First-principles data

Ag on C's site in C [Fd-3m] (charge +2, spin 1/2, about C3v symmetry, nucleus: C with 3 C at 1.49 Å and 1 Ag at 1.89 Å, with the most spin) was studied in HSE, where its principal ¹³C hyperfine coupling constant of smallest magnitude equals 14.9 MHz, its intermediate-magnitude principal value of the ¹³C hyperfine tensor equals 14.9 MHz, its largest-magnitude principal value of the ¹³C hyperfine tensor equals 193 MHz and its core-polarization contribution to the ¹³C isotropic hyperfine coupling constant equals -72.1 MHz. Within HSE, a Ga_Si-Si_C pair in 4H-silicon carbide (4H polytype, charge 0, spin 1/2, on the hexagonal site of Si and the quasi-cubic site of C, about Cs symmetry, nucleus: C with 4 Si at 1.87 to 1.90 Å, 3.11 Å from the atom with the most spin, mean of 2 alike) is found to have a principal ¹³C hyperfine coupling constant of smallest magnitude of 4.92 MHz, an intermediate-magnitude principal value of the ¹³C hyperfine tensor of 5.21 MHz, a largest-magnitude principal value of the ¹³C hyperfine tensor of 20.4 MHz and a core-polarization contribution to the ¹³C isotropic hyperfine coupling constant of -5.69 MHz.